DFT results

We ran r²SCAN+rVV10 on a substrate-free HfO₂ film 5 cation layers thick, cut parallel to the (111) plane of the monoclinic P21/c crystal (6 H₂O adsorbed on each surface per 49 Å² cell) (remark: the same calculation in HSE06 missed its lab check; some molecules are loosely bound and turn easily; sensitive to the arrangement of H; the k-mesh can miss a band edge) and found that its E_vac − E_VBM(bulk) averaged over both surfaces is 6.01 eV.
When a free-standing (100) film of 16 cation layers cut from tetragonal (P42/nmc) Hf0.5Zr0.5O2 (indexed on a 3.6 × 3.6 × 5.2 Å cell, Hf and Zr in alternate planes, bare) is calculated with one-shot HSE06 on r²SCAN+rVV10 orbitals and geometries (remark: not checked against measurements; the k-mesh can miss a band edge), the average ionization potential of the two surfaces is 6.63 eV, the E_ea averaged over the two sides is 1.46 eV and the theoretical energy band gap (counting any surface states) is 5.2 eV.
We ran one-shot HSE06 on r²SCAN+rVV10 orbitals and geometries on a freestanding (100)-oriented antipolar Pbca ZrO₂ thin film with a thickness of 6 cation layers (orientation given for a 10.1 × 5.3 × 5.1 Å bulk cell, each surface carrying 1 adsorbed NH₃ per 27 Å²) (remark: not checked against measurements; sensitive to the arrangement of H; the k-mesh can miss a band edge) and found that its average ionization potential of the two surfaces is 6.23 eV, its E_ea averaged over the two sides is 0.84 eV and its theoretical energy band gap (counting any surface states) is 5.4 eV.